tetragonal In4ZnPd in No. 123 by DFT (LDA) => C33 107.7 GPa, C44 34.28 GPa, Poisson's ratio (Hill) 0.327, longitudinal wave speed c_L in a polycrystal 3.792 km s⁻¹, v_t (polycrystal) 1.921 km s⁻¹, Debye temperature from elastic constants 231.4 K
hexagonal Nb3Ta4 in No. 191 by DFT-r2SCAN => C33 311.6 GPa, C44 35.05 GPa, Poisson's ratio (Hill) 0.378, longitudinal wave speed c_L in a polycrystal 4.463 km s⁻¹, v_t (polycrystal) 1.974 km s⁻¹, Debye temperature from elastic constants 251.1 K
BaScSnF in P4/nmm by vdW-DF3-opt2 => C33 42.82 GPa, C44 25.07 GPa, Poisson's ratio (Hill) 0.280, longitudinal wave speed c_L in a polycrystal 3.722 km s⁻¹, v_t (polycrystal) 2.058 km s⁻¹, Debye temperature from elastic constants 227.5 K
tetragonal Nb3HfN2 in No. 99 by DFT-r2SCAN => C33 397.4 GPa, C44 92.13 GPa, Poisson's ratio (Hill) 0.292, longitudinal wave speed c_L in a polycrystal 6.018 km s⁻¹, v_t (polycrystal) 3.263 km s⁻¹, Debye temperature from elastic constants 453.4 K
trigonal ZrLaSbO6 in No. 149 by DFT-PBEsol => C33 145.1 GPa, C44 57.05 GPa, Poisson's ratio (Hill) 0.325, longitudinal wave speed c_L in a polycrystal 5.983 km s⁻¹, v_t (polycrystal) 3.047 km s⁻¹, Debye temperature from elastic constants 418.1 K
trigonal PbBa2S3 in No. 164 by DFT-PBEsol => C33 73.35 GPa, C44 38.72 GPa, Poisson's ratio (Hill) 0.279, longitudinal wave speed c_L in a polycrystal 3.989 km s⁻¹, v_t (polycrystal) 2.209 km s⁻¹, Debye temperature from elastic constants 236.7 K
rhombohedral Re2Ba6N6O in No. 148 by DFT-PBEsol => C33 83.50 GPa, C44 22.63 GPa, largest atomic spin magnetic moment 0.028 μ_B, Poisson's ratio (Hill) 0.292, longitudinal wave speed c_L in a polycrystal 3.854 km s⁻¹, v_t (polycrystal) 2.090 km s⁻¹
CaPt2ZnGa in P4/nmm by DFT-PBEsol => C33 177.0 GPa, C44 31.43 GPa, Poisson's ratio (Hill) 0.381, longitudinal wave speed c_L in a polycrystal 3.909 km s⁻¹, v_t (polycrystal) 1.716 km s⁻¹, Debye temperature from elastic constants 219.7 K
tetragonal Pd5Ti3 in No. 123 by DFT-PBEsol => C33 292.6 GPa, C44 66.58 GPa, Poisson's ratio (Hill) 0.388
tetragonal TiCdCs2O4 in No. 82 by DFT-PBEsol => C33 42.67 GPa, C44 11.09 GPa, Poisson's ratio (Hill) 0.386, longitudinal wave speed c_L in a polycrystal 3.492 km s⁻¹, v_t (polycrystal) 1.503 km s⁻¹, Debye temperature from elastic constants 186.9 K
hexagonal alumina in No. 194 by LC-ωPBE => C33 428.3 GPa, C44 153.1 GPa, Poisson's ratio (Hill) 0.278, longitudinal wave speed c_L in a polycrystal 10.43 km s⁻¹, v_t (polycrystal) 5.781 km s⁻¹, Debye temperature from elastic constants 922.6 K [expt.: Al2O3 (R-3c): Poisson's ratio = 0.26 (FP alumina fibre); Al2O3 (phase not stated): longitudinal speed of sound = 10.84 km/s (293 K), transverse speed of sound = 6.373 km/s (polycrystal, 298 K, ultrasonic), Debye temperature = 1045 K]
hexagonal Hf2N2Se in No. 194 by BEEF-vdW => C33 253.6 GPa, C44 74.71 GPa, Poisson's ratio (Hill) 0.303, longitudinal wave speed c_L in a polycrystal 4.986 km s⁻¹, v_t (polycrystal) 2.651 km s⁻¹, Debye temperature from elastic constants 356.6 K
tetragonal Zn2Os2LaC in No. 123 by DFT-HSE06 => C33 240.4 GPa, C44 85.35 GPa, Poisson's ratio (Hill) 0.259, longitudinal wave speed c_L in a polycrystal 5.167 km s⁻¹, v_t (polycrystal) 2.949 km s⁻¹, Debye temperature from elastic constants 388.0 K
MnV5Cr2 in I4/mmm by DFT-r2SCAN (remark: doubtful: a missing or small moment may come from starting with too little spin, or none) => C33 372.9 GPa, C44 14.02 GPa
BiY2FeO6 in R3 by DFT-r2SCAN (remark: not the ground state) => C33 139.6 GPa, C44 52.90 GPa, largest atomic spin magnetic moment 4.003 μ_B, Poisson's ratio (Hill) 0.340, longitudinal wave speed c_L in a polycrystal 5.641 km s⁻¹, v_t (polycrystal) 2.776 km s⁻¹
SrCl2 in R-3m by HSE06+D3 => C33 13.33 GPa, C44 5.58 GPa, Poisson's ratio (Hill) 0.310 [expt.: SrCl2 (fluorite, Fm-3m): Poisson's ratio = 0.328 (300 K, Hill average from single-crystal constants, resonance)]
trigonal K5CsP2 in No. 156 by DFT-PBEsol => C33 30.27 GPa, C44 5.10 GPa, Poisson's ratio (Hill) 0.328, longitudinal wave speed c_L in a polycrystal 3.153 km s⁻¹, v_t (polycrystal) 1.597 km s⁻¹, Debye temperature from elastic constants 161.6 K
hexagonal Ga2Ni4YLa in No. 187 by DFT-HSE06 => C33 125.3 GPa, C44 24.06 GPa, Poisson's ratio (Hill) 0.328, longitudinal wave speed c_L in a polycrystal 4.430 km s⁻¹, v_t (polycrystal) 2.240 km s⁻¹, Debye temperature from elastic constants 289.7 K
rhombohedral InCaAsS in No. 160 by DFT-PBEsol => C33 69.43 GPa, C44 0.33 GPa, Poisson's ratio (Hill) 0.441
Sr2Zr2N5 in P4/mmm by DFT (LDA) => C33 157.1 GPa, C44 52.24 GPa, Poisson's ratio (Hill) 0.365, longitudinal wave speed c_L in a polycrystal 5.931 km s⁻¹, v_t (polycrystal) 2.739 km s⁻¹, Debye temperature from elastic constants 367.0 K
trigonal Cu3LuP2 in No. 164 by DFT-HSE06 => C33 158.8 GPa, C44 40.19 GPa, Poisson's ratio (Hill) 0.344, longitudinal wave speed c_L in a polycrystal 4.572 km s⁻¹, v_t (polycrystal) 2.227 km s⁻¹, Debye temperature from elastic constants 303.7 K
tetragonal Bi2MgCaRb2 in No. 115 by DFT-r2SCAN => C33 29.46 GPa, C44 7.34 GPa, Poisson's ratio (Hill) 0.260, longitudinal wave speed c_L in a polycrystal 2.716 km s⁻¹, v_t (polycrystal) 1.546 km s⁻¹, Debye temperature from elastic constants 150.5 K
rhombohedral InLaS2 in No. 166 by DFT-PBEsol => C33 65.48 GPa, C44 22.36 GPa, Poisson's ratio (Hill) 0.296, longitudinal wave speed c_L in a polycrystal 3.861 km s⁻¹, v_t (polycrystal) 2.077 km s⁻¹, Debye temperature from elastic constants 228.3 K
tetragonal Pt2Zr3Mg in No. 123 by DFT-PBEsol => C33 139.0 GPa, C44 38.26 GPa, Poisson's ratio (Hill) 0.397, longitudinal wave speed c_L in a polycrystal 4.044 km s⁻¹, v_t (polycrystal) 1.670 km s⁻¹, Debye temperature from elastic constants 211.2 K